Computed values

| formula | symmetry | case | functional | remark | isotropic ¹⁷O hyperfine constant A_iso [MHz] | uniaxial hyperfine constant b of the oxygen-17 nucleus (A∥ = a + 2b) [MHz] |
|---|---|---|---|---|---|---|
| alpha-quartz silicon dioxide | P3_221 | complex of Zr replacing Si and a vacant O site, charge +1, spin 1/2, about C1 symmetry, nucleus: O with 2 Si at 1.58 to 1.64 Å, 1.58 Å from the atom with the most spin | r2SCAN on HSE06 geometries | this charge is never the stable one; in a test radical the isotropic part was over 25% off the all-electron value | -40.5 | -12.4 |
| monoclinic hafnium dioxide | P2_1/c | complex of Al replacing Hf and N replacing O, charge +1, spin 1/2, on the O site with 3 Hf at a mean 2.08 Å, about C1 symmetry, nucleus: O with 1 Al at 1.87 Å and 2 Hf at 2.07 to 2.10 Å, 2.47 Å from the atom with the most spin | r2SCAN on HSE06 geometries | this charge is never the stable one; in a test radical the isotropic part was over 25% off the all-electron value | -22.3 | -5.77 |